| Crystal | Space group | System | Method | Result |
|---|---|---|---|---|
| Cd₅BeS₃Se₃ | P3m1 | - | r²SCAN | lowest optical phonon frequency at Γ (imaginary shown as negative) 22.93 cm-1 |
| Co₃PtSi₈ | Pmmm | - | GFN1-xTB (tight binding) | lowest optical phonon frequency at Γ (imaginary shown as negative) 27.76 cm-1 |
| ScGaAl₄N₆ | P3m1 | - | SevenNet-0 (machine-learned potential) | lowest optical phonon frequency at Γ (imaginary shown as negative) 79.27 cm-1 |
| SnSi₂ | I4̄m2 | (110)-plane biaxial strain: -0.8% | PBEsol | lowest optical phonon frequency at Γ (imaginary shown as negative) 60.31 cm-1 |
| GeSi3 | R3m | at 2 GPa | GFN1-xTB (tight binding) | lowest optical phonon frequency at Γ (imaginary shown as negative) 75.05 cm-1 |
| BaMgOS | Cmcm | - | PBEsol | lowest optical phonon frequency at Γ (imaginary shown as negative) 56.48 cm-1; average ε∞ 4.596; orientationally averaged refractive index in the long-wavelength limit 2.144 |
| SrSi₂ | P4₁32 | (111)-plane biaxial strain: -4.5% | PET-OMat-S (machine-learned potential) | lowest optical phonon frequency at Γ (imaginary shown as negative) 76.61 cm-1 |
| hexagonal close-packed Re | - | - | rev-vdW-DF2 | lowest optical phonon frequency at Γ (imaginary shown as negative) 85.82 cm-1 |
| LiInPCl | R3m | pressure: 4 GPa | CHGNet 0.3.0+D3(BJ) (machine-learned potential) | lowest optical phonon frequency at Γ (imaginary shown as negative) 63.91 cm-1 |
| Al6P5As | C222 | - | GFN1-xTB (tight binding) | lowest optical phonon frequency at Γ (imaginary shown as negative) 93.57 cm-1 |
| In₂GaAlS₆ | Cm | - | MACE-MPA-0 (machine-learned potential) | lowest optical phonon frequency at Γ (imaginary shown as negative) 47.64 cm-1 |
| trigonal Se | P3221 | +2.25% shear strain between [1-100] and [0001] | LDA | lowest optical phonon frequency at Γ (imaginary shown as negative) 132.1 cm-1 |
| GaNbC₂ | P6₃mc | (112̄0)-plane biaxial strain: +1.5% | PBEsol | lowest optical phonon frequency at Γ (imaginary shown as negative) 79.77 cm-1 |
| Rb₄PtPd | R3̄m | - | PBEsol | lowest optical phonon frequency at Γ (imaginary shown as negative) 32.67 cm-1 |
| Zn₈S₅Se₃ | P3m1 | - | Stillinger-Weber (force field) | lowest optical phonon frequency at Γ (imaginary shown as negative) 29.12 cm-1 |
| RuCoAl₂ | P4/mmm | -2.4% (001) biaxial strain, out-of-plane dimension fixed | r²SCAN | lowest optical phonon frequency at Γ (imaginary shown as negative) 203.0 cm-1 |